DFT results

Compound, Symmetry, Case, Functional, Remark, Result
TiN (titanium nitride), "Fm-3m, no. 225", "Cl interstitial, Cl takes a site of N and pushes that atom out, under 1 bar of Cl2, if no compound forms", PBEsol on rescaled r2SCAN geometries, "not checked against measurements; the small cell strains the interstitial, raising its energy", log₁₀ solubility of Cl (Cl/host atomic ratio) at 100 °C -115.3; log₁₀ solubility of Cl (Cl/host atomic ratio) at 400 °C -65.8; log₁₀ solubility of Cl (Cl/host atomic ratio) at 800 °C -42.7
the transition state for diffusion of O into the Al-terminated Al3Ti(110) surface, -, "1.4 O atoms/nm², between its most stable site up to 2.15 Å deep and that 2.15 to 5 Å deep", rev-vdW-DF2, -, wavenumber ν̃ of the lower of two localised O modes across the path in a static lattice 494 1/cm; frozen-host vibration frequency of the oxygen atom for the harder of its two modes transverse to the path 545 1/cm
"loss of one H atom from adsorbed COOH to the Ir(111) surface, leaving CO2* and H*", -, -, rev-vdW-DF2, -, "TS O···H distance (bond cleavage) 1.41 Å; ν_imag of the transition state (magnitude, slab frozen) 1262 1/cm; net Bader charge on the adsorbate in the activated complex -0.38 e; zero-point energy correction to the forward activation energy -0.21 eV"
the reaction Co(acac)* → Co* + acac* on Co/Si-terminated CoSi(100), -, acac: acetylacetonate, harmonic transition-state theory on rev-vdW-DF2, "this method missed its lab check on barriers; the saddle has no imaginary mode on a rigid slab; the barrier may be too low, as DFT didn't follow the whole path; a much lower path may exist", log10 of the forward rate constant in s⁻¹ at 200 °C -2.0; log10 of the forward rate constant in s⁻¹ at 300 °C 0.9; log10 of the forward rate constant in s⁻¹ at 400 °C 3.0; log10 of the reverse reaction rate per site in s⁻¹ at unit coverages and 300 °C 5.0
amorphous InGaZnO4 with 6.9 OH groups per square nanometer, -, "reaction O-H* + O-Zr(C5H5)(NMe2)2* → (O)2Zr(C5H5)(NMe2)* + HNMe2 (later ligand exchange; following O-H* + ZrCp(NMe2)3 → O-Zr(C5H5)(NMe2)2* + HNMe2; the grafted Zr is bonded to two O of the surface), 1.16 nm² cell", r2SCAN+rVV10, may be largely strain; one patch of a glass that a learned potential made, new Zr-O bond length in the product 2.12 Å
intermediate of the gas-phase silylation Pt(MeCp)(CH3)3 + SiH2Cl2 → Pt(SiHCl2)(MeCp)(CH3)2 + CH4, -, "singlet, whose only reacting bonds are the old Pt-C and the new Pt-Si", ωB97M-V//ωB97X-D3(BJ), not checked against measurements, ΔH_298 with respect to the isolated reactants 106.0 kJ/mol
gas-phase dissociative electron attachment e⁻ + SiCl3(OMe) → SiCl3⁻ + OCH3, -, -, PBE0-D3(BJ)//ωB97X-D3(BJ), not checked against measurements, thermochemical onset at 0 K 1.91 eV
"OH-terminated disordered RuO2 layer on Ru(0001) at 3.8 OH/nm², modelling native ruthenium oxide", -, "reaction O-[C3H9Si]* + HfCl4 → O-HfCl3* + [C3H9Si]Cl at a full inhibitor layer of (dimethylamino)trimethylsilane (bound by SiMe3(NMe2) + H* → SiC3H9* + C2H7N; 2.5 per nm²), 1.57 nm² cell", r2SCAN+rVV10, one patch of a glass that a learned potential made, q_Bader of the reacting O atom at the transition state -1.25 e; q_Bader of the reacting Si atom at the transition state 2.89 e; q_Bader of the reacting Hf atom at the transition state 2.53 e; q_Bader of the reacting Cl atom at the transition state -0.69 e
tetragonal-phase (P4mm) KNbO3(001) with IrO2-terminated SrIrO3(001) top and bottom contacts shorted together, -, "17 cation planes thick, ending in KO, cubic perovskite SrIrO3 strained to fit the film, abrupt single-domain model", TASK on r2SCAN+rVV10 geometries, the same calculation in HSE06 missed its lab check; sensitive to spin, φ_Bn at the interface where P points from the electrode into the film 1.64 eV; electron injection barrier at the electrode to which the polarization points 0.63 eV; hole barrier height for polarization directed away from the interface 0.80 eV; Schottky barrier for holes Φ_Bp (P toward the contact) 1.80 eV
free-standing 1T-SnS2 monolayer with As at the Sn site, -, -, r2SCAN+rVV10, not checked against measurements, E_f (q = 0) vs. solid As and α-Sn 2.01 eV
the aqueous cleavage of the Si-C bond of SiF3-CH3 (a cluster model of a low-k organosilicate) by water, -, "3 further explicit waters, in pure water, associative path", ωB97M-V/SMD//B3LYP-D4, this method missed its lab check, Δ‡G at 25 °C (greatest increase from the reactants or any preceding local minimum) 152.8 kJ/mol; base-10 logarithm of the per-bond Eyring rate (s⁻¹) in neat water at 25 °C -14.0
reaction TiI4* + SiCl3* → TiI3* + SiCl3I* on Si-terminated TiSi(210) (axes b < c < a), -, -, optB88-vdW//rev-vdW-DF2, "the same calculation in rev-vdW-DF2 missed its lab check; close to its periodic image, so may depend on the cell's size; a lower path, on which other bonds change too, may exist; a much lower path may exist", activation barrier with respect to the separately adsorbed reactants 2.34 eV
V_O near the a-HfO2/a-InGa3Zn2O8 interface, -, "5.0 Å into the amorphous InGa3Zn2O8 from interface 2, at a site bonded to 2 Ga + 1 In", TASK, one site in one model; a nearby site is lower; a lower state of another sort isn't counted; includes a wider rearrangement of the stack; not converged with the cell's size; a lower structure may be missing; the same calculation in HSE06 missed its lab check, defect effective U parameter centered on charge state +1 -1.86 eV
the Zr adatom on Zr-terminated P6/mmm Zr4Al3(10-10), -, "ideal cut, lowest-energy termination", DFT-PBEsol, not checked against measurements; its lowest form is Zr on Al's site plus Al adatom, E_f^eff at 300 °C (relative to stoichiometric bulk) 0.77 eV
dissociation step *Ir(C2H4)2 → *Ir(C2H4) + *C2H4 on the (110) facet of IrAl terminated by both Al and Ir, -, -, rev-vdW-DF2, -, "TS Ir···C distance (bond cleavage) 2.38 Å; ν_imag of the transition state (magnitude, slab frozen) 211 1/cm; net Bader charge on the adsorbate in the activated complex -0.96 e; zero-point energy correction to the forward activation energy -0.07 eV"
otherwise H-saturated Si(001)(2×1), -, "reaction SiH2Cl2(g) → SiH2Cl* + Cl* (dissociative adsorption) at the two atoms of one dimer (bare Ge and bare Ge), 2.36 nm² cell", rev-vdW-DF2//r2SCAN+rVV10, r2SCAN+rVV10 missed its lab check on barriers, "surface reaction barrier from the adsorbed reactant, E_act 0.38 eV; ΔE‡ measured from the infinitely separated reactants -0.01 eV; activation energy for the back reaction 1.43 eV; overall energy barrier (largest rise from any state to a later one) 0.38 eV"
β-gallium oxide, -, "Ca substituting for Ga, in its lowest form at each charge", hybrid DFT (HSE06), not checked against measurements, "lowest eigenvalue of the elastic dipole tensor in charge state -1, with the Fermi level at the VBM (positive for lattice expansion) 12.8 eV; middle eigenvalue of the elastic dipole tensor, charge state -1, E_F at the valence band maximum (positive for lattice expansion) 14.1 eV; maximum eigenvalue of the elastic dipole tensor P_ij for q = -1 and E_F = E_VBM (positive = expansive) 16.6 eV"
"Ga-doped SiGe (F-43m, 2.2×10²⁰ cm⁻³, 0.926% of Si sites substituted)", -, "ordered alloy, periodic array of neutral dopants, at the undoped r2SCAN lattice, no spin-orbit coupling", DFT (r2SCAN), the same calculation in HSE06 missed its lab check, calculated doping-induced change in the separation of the host-like conduction and valence band edges -0.025 eV
hydrogen-covered GaN(000-1), -, "reaction H* + H* → H2(g) (recombinative desorption) at two neighbouring top atoms (N-H and N-H), H on three top atoms in four, 1.05 nm² cell", RPBE//r2SCAN+rVV10, r2SCAN+rVV10 missed its lab check on barriers; a lower path may exist; a spin crossing wasn't calculated; an unconfirmed saddle; its electronic state is in doubt, activation energy 5.19 eV; activation energy of the reverse reaction starting from the adsorbed products 0.62 eV
Nb (niobium), "Im-3m, no. 229", Nb-site Al at the energy barrier top for 1/2[1-11] shear on (110), RPBE on r2SCAN geometries, not checked against measurements, "ΔE_seg (site adjacent to the fault plane, nearest position, negative = segregation favored) -0.018 eV"
"HfO2(-111) (monoclinic, hydroxylated, 2.3 terminal OH nm⁻² + 2.3 bridging OH nm⁻²)", -, "surface O atom (bonded to 2 Hf, and to Hf of the adsorbate; 0.6 Å below the adsorbate-free surface's top heavy atom) beside the adsorbed product of the step O-H* + O-Hf(OH)3* → (O)2Hf(OH)2* + H2O (earlier: HfCl4 binds at O-H and loses Cl as HCl, then H2O replaces the grafted group's Cl with OH, releasing HCl (three times)), coverage 0.76 per nm²", r2SCAN ΔSCF on r2SCAN+rVV10 geometries, "its lab check passed, but had no case like this; the product may have lower forms", BE(O 1s) relative to E_vac of the surface prior to adsorption (single-line experimental calibration) 535.57 eV; ΔBE(O 1s) vs. the substrate peak 0.36 eV; O 1s BE shift from the substrate line (initial-state part only) 0.08 eV; O 1s core-level shift from the substrate line (final-state part only) 0.28 eV
Ru, P63/mmc, Os on Ru's site at the I2 stacking fault on (0001), DFT (r2SCAN), this method missed its lab check, Δγ per 1% of sites (dilute random solution estimate) 0.8 mJ/m²
"Zn and Zr co-doped wurtzite AlN (4.17% and 4.17% of cation sites, respectively)", -, "stress-free, one quasi-random Al44Zn2Zr2N48 cell, lowest unconstrained path found for polarization reversal in 48 formula units", HSE06 on r2SCAN+rVV10 geometries, -, calculated band gap (at the transition state) 4.44 eV
chlorine-on-oxygen substitutional defect in amorphous indium-gallium-zinc oxide (In:Ga:Zn molar ratio of 5:1:6), -, "at an O site originally bonded to Ga at 1.87 Å, Zn at 2.02 Å, Zn at 2.10 Å, Zn at 2.14 Å, Fermi level at the conduction band minimum, against ½Cl2 and ½O2", DFT (r2SCAN), a learned potential made the glass; not checked against measurements; one site in one model; may include the glass's own relaxation; in a larger cell the conduction band may take its electrons, charged-state formation energy (q = -1) 2.65 eV
HF-induced splitting of Si(CH2SiH3)(OH)2-NHSiH3 (SiCN model cluster) at its Si–N bond under aqueous conditions, -, "3 further explicit waters, etchant at 1 mol/L, associative path", ωB97M-V/SMD//B3LYP-D4, this method missed its lab check, "ΔG_RC relative to isolated reactants (T = 25 °C) 33.1 kJ/mol; ΔG‡(TS1) vs. separated reactants (Si–F formation, 25 °C) 52.0 kJ/mol; Gibbs free energy of the intermediate (adduct) relative to the separated reactants at 25 °C -7.1 kJ/mol; Gibbs free energy change ΔG on going from the separated reactants to the second TS (Si–N scission) at 25 °C -5.8 kJ/mol; Gibbs free energy of the product complex relative to the separated reactants at 25 °C -35.3 kJ/mol"
InP (indium phosphide), -, B substituting for P, hybrid DFT (HSE06), -, trap level E_t − E_v (0/-) 0.31 eV; trap depth E_c − E_t (0/-) 1.10 eV; trap level E_t − E_v (-/2-) 0.58 eV; trap depth E_c − E_t (-/2-) 0.84 eV
gas-phase protolysis Ru(C2H5)Cp(CO)2 + HN(CH3)2 → Ru(N(CH3)2)Cp(CO)2 + C2H6, -, -, PW6B95-D3(BJ)//ωB97X-D3(BJ), the same calculation in ωB97M-V missed its lab check on transition metals' reaction enthalpies, H(products) − H(reactants) at 298 K 14.4 kJ/mol
"Si(100)-(2×1), with one Cl on each dimer atom", -, "etch step Cl2(g) → Cl (held as an anion, near the surface but with no covalent bond to it) + Cl (on the site's own Si and its neighbour Ge), with the surface's Si-Ge (the named bond) parted (the first reaction of Cl2 near the Si-Ge dimer bond of (*Ge)2(*GeCl)SiCl; Ge in place of three of the site's Si neighbours), 1.18 nm² cell", transition-state theory on r2SCAN+rVV10, this method missed its lab check on barriers; another bond may react more easily, "log10 of the gas-surface reaction rate per open site in s⁻¹ at 1 Torr and 25 °C, gas phase as the initial state -4.9; log10 of the gas-surface reaction rate per open site in s⁻¹ at 1 Torr and 250 °C, gas phase as the initial state -1.7; log10 of the gas-surface reaction rate per open site in s⁻¹ at 1 Torr and 600 °C, gas phase as the initial state 0.1; log10 of the rate constant (s⁻¹) from the adsorbed state at 25 °C 1.8; log10 of the rate constant (s⁻¹) from the adsorbed state at 250 °C 6.1"
surface reaction Mo((CH3)3CN)2(ads) → Mo((CH3)3CN)(ads) + (CH3)3CN(ads) on Mo(321), -, -, rev-vdW-DF2, this method puts whole depositions too far uphill, reaction energy at infinite separation of the adsorbed species -0.02 eV
m-ZrO2(-111) hydroxylated with 4.5 bridging OH nm⁻², -, "reaction O-H* + RuO4 → O-RuO3(OH)*, 1.33 nm² cell", rev-vdW-DF2//r2SCAN+rVV10, r2SCAN+rVV10 missed its lab check on barriers, "transition-state level, with the zero of energy at the separated reactants -0.13 eV"
gas-phase reaction WF6 + HOSiH2OSiH2OH → W(OSiH2OSiH2OH)F5 + HF, -, second reactant: a molecular model of a pair of neighbouring silanols; surface modeled: silica, ωB97X-D3(BJ), -, "Δ‡S at 298 K and 1 bar (singlet PES, referenced to separated reactants) -180.9 J/(mol K); ZPE contribution to ΔH‡ relative to the separated reactants on the singlet surface -1.1 kJ/mol"
an isolated pair of neutral Ru and Pd atoms, -, "lowest electronic state found, spin-unrestricted", scalar-relativistic r2SCAN, -, excess of α over β electrons at an interatomic distance of 0.35 Å 4; excess of α over β electrons at an interatomic distance of 0.4 Å 2; excess of α over β electrons at an interatomic distance of 0.45 Å 2; excess of α over β electrons at an interatomic distance of 0.5 Å 4; excess of α over β electrons at an interatomic distance of 0.7 Å 2; excess of α over β electrons at an interatomic distance of 0.8 Å 2